Crystal & Symmetry & Case & Functional & Remark & Result \\
\hline
orthorhombic TiCo$_{2}$CuAlGa & #25 & Pmm2 order with 0% unlike pairs & r²SCAN & - & density of electronic states g(E) within roughly 0.4 eV on either side of the Fermi level 0.554 states/eV per atom; total energy with respect to the Pmm2 configuration with 50% unlike-atom pairs -2.863 meV per atom \\
Pd12AuSn3 & P4/mmm & +2% uniaxial strain along [001] & r²SCAN & - & density of electronic states g(E) within roughly 0.4 eV on either side of the Fermi level 0.697 states/eV per atom; strain energy 1.620 meV per atom; uniaxial stress (+ tensile, − compressive) 1.673 GPa \\
Ca2PtRhSi2 & P21/m & -1.5% biaxial strain in the (001) plane & r2SCAN-L & - & density of electronic states g(E) within roughly 0.4 eV on either side of the Fermi level 0.567 states/eV per atom \\
orthorhombic Ta$_{5}$WCo$_{6}$ & #71 & - & HSEsol & doubtful: a missing or small moment may come from starting with too little spin, or none & density of electronic states g(E) within roughly 0.4 eV on either side of the Fermi level 0.637 states/eV per atom \\
UAu2Sn & R-3m & - & r²SCAN & - & density of electronic states g(E) within roughly 0.4 eV on either side of the Fermi level 0.646 states/eV per atom; largest atomic spin magnetic moment 2.412 μB \\
cubic MgNi$_{2}$Ga & #221 & - & SOGGA & - & density of electronic states g(E) within roughly 0.4 eV on either side of the Fermi level 0.541 states/eV per atom \\
hexagonal Ni$_{6}$HfGe$_{4}$ & #187 & - & HSE & - & density of electronic states g(E) within roughly 0.4 eV on either side of the Fermi level 0.347 states/eV per atom \\
tetragonal NbAu$_{6}$Ni & #123 & - & GGA-PBEsol & doubtful: two programs disagree under PBEsol & density of electronic states g(E) within roughly 0.4 eV on either side of the Fermi level 1.080 states/eV per atom; largest atomic spin magnetic moment 0.650 μB \\
tetragonal Hf$_{2}$Fe$_{2}$Ir$_{2}$TlGa & #115 & - & r²SCAN & - & density of electronic states g(E) within roughly 0.4 eV on either side of the Fermi level 0.403 states/eV per atom \\
tetragonal Fe$_{4}$CoNi$_{15}$ & #123 & - & HSE & - & density of electronic states g(E) within roughly 0.4 eV on either side of the Fermi level 0.254 states/eV per atom; spin polarization near the Fermi level -22.52 %; largest atomic spin magnetic moment 3.509 μB \\
Hf3TiC2O2 & P-3m1 & - & r²SCAN & - & density of electronic states g(E) within roughly 0.4 eV on either side of the Fermi level 0.257 states/eV per atom \\
rhombohedral ScFe$_{6}$Ge$_{4}$ & #166 & spins 120° order & r²SCAN & - & density of electronic states g(E) within roughly 0.4 eV on either side of the Fermi level 0.829 states/eV per atom; largest atomic spin magnetic moment 2.418 μB \\
monoclinic Ag$_{2}$As$_{2}$S$_{7}$ & #12 & - & r²SCAN & - & density of electronic states g(E) within roughly 0.4 eV on either side of the Fermi level 0.562 states/eV per atom \\
orthorhombic PdAgCuS$_{4}$ & #74 & at 3 GPa & r²SCAN & doubtful: the average over energy may be far from the value at the Fermi level itself, and can even change the other way & density of electronic states g(E) within roughly 0.4 eV on either side of the Fermi level 0.425 states/eV per atom \\
tetragonal ScMn$_{2}$Al$_{5}$ & #139 & - & SOGGA11 & - & density of electronic states g(E) within roughly 0.4 eV on either side of the Fermi level 0.472 states/eV per atom; largest atomic spin magnetic moment 2.091 μB \\
rhombohedral Hf$_{3}$V$_{2}$O$_{10}$ & #166 & - & r²SCAN & - & density of electronic states g(E) within roughly 0.4 eV on either side of the Fermi level 0.304 states/eV per atom; spin polarization near the Fermi level 99.68 %; largest atomic spin magnetic moment 1.137 μB \\